| Formula | Symmetry | Theory | Remark | Result |
|---|---|---|---|---|
| Im-3m Na(110) on Pm-3m FeCo(110), fit 2 | - | r2SCAN+rVV10 | - | work per unit area to separate the interface into two free surfaces 1.57 J/m²; minimum distance across the interface d_min 2.86 Å; contact potential difference V_CPD -2.00 eV |
| P2/c MgWO4 (010) covered by Fm-3m SnTe (110) | - | r2SCAN+rVV10 | - | work per unit area to separate the interface into two free surfaces 0.308 J/m²; minimum distance across the interface d_min 2.92 Å; interfacial dipole energy -0.0668 eV |
| Pbcn Rh2O3 (100) covered by Pnma NiGe (001) | - | r2SCAN+rVV10 | - | minimum distance across the interface d_min 1.84 Å; interfacial dipole energy -0.108 eV |
| monolayer GeS contacted by HfN (100) | - | r2SCAN+rVV10 with HSE06 band edges | the sheet didn't stay whole; this method failed a lab check: a barrier's change between two contacts, against spectra | E_c − E_F at the interface 0.607 eV; E_F − E_v at the interface 1.79 eV |
| P-6m2 WC(10-11) on P63/mmc Mg(0001) | - | r2SCAN+rVV10 | - | work per unit area to separate the interface into two free surfaces 2.53 J/m²; minimum distance across the interface d_min 2.39 Å; contact potential difference V_CPD 0.315 eV |
| KTaO3/BaSn0.75Ti0.25O3 interface, pseudomorphic on KNbO3(001) | - | a dielectric-dependent hybrid + spin-orbit coupling | this method failed a lab check: barrier for electrons | CBM of the second layer relative to the first layer 0.604 eV |
| Fddd TiSi2 (001) covered by P6/mmm HfB2 (0001) | - | r2SCAN+rVV10 | - | work per unit area to separate the interface into two free surfaces 4.33 J/m²; minimum distance across the interface d_min 2.61 Å; contact potential difference V_CPD 1.11 eV |
| Ba4P2O | Cmce | HSE06 with spin-orbit coupling where it matters, averaged at 300 K, over all directions | - | direction-averaged hole mass from HSE06 0.89 m_0 |
| Cm ScAl3N4 (010) [wurtzite (11-20)] covered by I4/mmm Bi2O2Se (112) | - | r2SCAN+rVV10 | - | work per unit area to separate the interface into two free surfaces 1.00 J/m²; minimum distance across the interface d_min 1.78 Å; interfacial dipole energy 0.110 eV |
| F-43m CdTe (110) grown on I-42d CuInS2 (110), fit 2 | - | r2SCAN+rVV10 with HSE06 band edges | - | VBM of the film relative to the substrate 0.0234 eV; CBM of the film relative to the substrate 0.126 eV |
| AlOCl/WSTe bilayer | - | HSE06 with r2SCAN's spin-orbit shift | - | computed bandgap of the bottom layer 1.65 eV; computed bandgap of the top layer 7.51 eV |
| Fd-3m LaRh2 (100)/Fd-3m C (100) | - | r2SCAN+rVV10 with HSE06 band edges | this method failed a lab check: a barrier's change between two metals on one substrate | E_c − E_F at the interface 4.18 eV; E_F − E_v at the interface 1.12 eV |